Calculated properties

formula & space group & method & result \\
\hline
monoclinic Li3BaP2 & No. 12 & hybrid DFT (HSE06) & calculated least direct gap 1.19 eV; calculated band gap with spin-orbit coupling 1.03 eV \\
monoclinic Cs2RbInO3 & No. 12 & r2SCAN+rVV10 & electrons per atom (filled shells, In 5p) 0.9; band centre from the valence band top (filled shells, In 5p) -1.91 eV; electrons per atom (filled shells, O 2p) 5.2; band centre from the valence band top (filled shells, O 2p) -0.87 eV \\
trigonal LiCuGeF6 & No. 163 & DFT (r2SCAN) & volume 11.3 Å³ per atom \\
CsAu3S2 & P-3m1 & r2SCAN+rVV10 & electron mass (in the ab plane) 0.35 m_e; electron mass (along c) 0.43 m_e \\
LiCo(PO4)F & P-1 & r2SCAN+U & nearest neighbours (P–O) 1.53 Å; nearest neighbours (Co–O) 1.87 Å; nearest neighbours (Li–F) 1.88 Å \\
hexagonal CaNi3Al2 & No. 191 & DFT (r2SCAN) & mean Bader charge (Ca) 1.36 e; mean Bader charge (Ni) -1.46 e; mean Bader charge (Al) 1.51 e \\
tetragonal TiPdZn & No. 129 & DFT (r2SCAN) & unscreened plasma energy of free electrons 4.96 eV; least unscreened plasma energy over polarisations 3.41 eV; lowest plasmon 12.58 eV; plasmonic quality −ε1/ε2 at 633 nm 0.19; sunlight absorbed by an opaque piece 38 %; daylight through a 10 nm film 18 % \\
Na2CaPbO4 & P2/m & r2SCAN shifted to the HSE06 gap & refractive index at 589 nm (at 40° from c) 1.96; refractive index at 589 nm (along b) 2.04; refractive index at 589 nm (at 21° from a) 2.12 \\
monoclinic Sr2GaGeAs & No. 11 & r2SCAN+rVV10 & elastic constant (C11) 59.3 GPa; elastic constant (C12) 19.0 GPa; elastic constant (C13) 25.4 GPa; elastic constant (C22) 100 GPa; elastic constant (C23) 18.9 GPa; elastic constant (C33) 59.7 GPa \\
tetragonal Pd12InGa3 & No. 123 & DFT (r2SCAN) & interband ε2 (0.5 eV) 39; interband ε2 (0.75 eV) 26; interband ε2 (1 eV) 23; interband ε2 (1.25 eV) 25; interband ε2 (1.5 eV) 26; interband ε2 (2 eV) 35 \\
Ta3WB4 & Amm2 & DFT (r2SCAN) & electrons per atom (filled shells, Ta 5d) 4.0; band centre from the Fermi level (filled shells, Ta 5d) -3.80 eV; electrons per atom (filled shells, W 5d) 4.9; band centre from the Fermi level (filled shells, W 5d) -3.91 eV; electrons per atom (filled shells, B 2p) 2.5; band centre from the Fermi level (filled shells, B 2p) -5.34 eV \\
cubic AuZnGe & No. 216 & DFT (r2SCAN) & states at Fermi level with spin-orbit coupling 0.28 per eV per atom \\